F dopant at the O site of amorphous In-Zn-O with cation ratio In:Zn = 1:1, at an O site with original In–O bond lengths of 2.08, 2.12 and 2.15 Å, EF at the CBM, referenced to ½F2 and ½O2
functional: r2SCAN
remark: a learned potential made the glass; not checked against measurements; one site in one model; may include the glass's own relaxation
energy of formation for charge state +1: -1.44 eV

RuAl [Pm-3m], cleavage on the (110) plane, cut between atomic planes 2.11 Å apart, with Ru and Al outermost on both sides
functional: r2SCAN
remark: not checked against measurements; r2SCAN probably overstates the clean faces' magnetism
Griffith work of fracture after relaxation in a 1×1 in-plane cell (both fracture surfaces together): 4.88 J m-2
unrelaxed work of separation (both surfaces combined): 4.89 J m-2
maximum traction under rigid separation: 35.4 GPa
separation δ at maximum traction: 0.55 Å
unrelaxed cleavage energy per broken bond: 0.48 eV

Rh (rhodium metal) [Fm-3m, cubic], substrate-free layer, 1.21 nm thick, parallel to the (110) plane, 9-atomic-layer-thick film
functional: RPBE on rescaled r2SCAN geometries
remark: functionals differ widely on its moments
maximum magnetic moment per atomic site: 0.00 μ_B

clean Si(001) 2×1, reaction GeH4(g) → GeH3* + H* (dissociative adsorption; GeH3 goes to the Ga atom and H to the Si atom) at the two atoms of one dimer (bare Si and bare Ga), surface supercell of 2.36 nm²
functional: transition-state theory on rev-vdW-DF2//r2SCAN+rVV10
remark: r2SCAN+rVV10 missed its lab check on barriers
log₁₀ of the rate of crossing the barrier from the gas, per free site, in s⁻¹, at p = 1 Torr and T = 400 °C: 2.8
log₁₀ of the rate of crossing the barrier from the gas, per free site, in s⁻¹, at p = 1 Torr and T = 600 °C: 3.1
log₁₀ of the rate of crossing the barrier from the gas, per free site, in s⁻¹, at p = 1 Torr and T = 800 °C: 3.4
log₁₀ of the rate of crossing the barrier from the gas, per free site, in s⁻¹, at p = 1 Torr and T = 1000 °C: 3.6
log10 k (s⁻¹) for barrier crossing from the adsorbed state, 400 °C: 9.9
log10 k (s⁻¹) for barrier crossing from the adsorbed state, 600 °C: 10.6